At the G₀W₀@r2SCAN, before the exciton level, SrHg3Ti4O12 (space group Im-3) shows a theoretical Eg (G0W0, no excitonic correction) of 3.21 eV.
According to G₀W₀@r2SCAN, before the exciton, Ba1 Na1 O6 Ta1 Ti1 (space group R3m, rhombohedral) has a theoretical Eg (G0W0, no excitonic correction) of 3.88 eV.
At the G₀W₀@r2SCAN, before the exciton level, Ca2Ta2O7 (space group Fd-3m) shows a theoretical Eg (G0W0, no excitonic correction) of 4.62 eV.
At the G₀W₀@r2SCAN, before the exciton level, F2 H1 K1 Mg1 (space group Pmma, orthorhombic) shows a theoretical Eg (G0W0, no excitonic correction) of 8.48 eV.
At the G₀W₀@r2SCAN, before the exciton level, Au4 Be1 Cd2 Cs4 Mg1 Te8 (space group C222, orthorhombic) shows a theoretical Eg (G0W0, no excitonic correction) of 3.27 eV.
According to G₀W₀@r2SCAN, before the exciton, As9 Cl26 Sb1 (space group P1, triclinic) has a theoretical Eg (G0W0, no excitonic correction) of 3.60 eV.
At the G₀W₀@r2SCAN, before the exciton level, Be4 C5 N10 Zn1 (space group I4̄, tetragonal) shows a theoretical Eg (G0W0, no excitonic correction) of 6.17 eV.
According to G₀W₀@r2SCAN, before the exciton, zinc-blende BeSe (space group F-43m) has a theoretical Eg (G0W0, no excitonic correction) of 4.28 eV.
According to G₀W₀@r2SCAN, before the exciton, Be6 O8 Si1 (space group Cmc2₁, orthorhombic) has a theoretical Eg (G0W0, no excitonic correction) of 10.33 eV.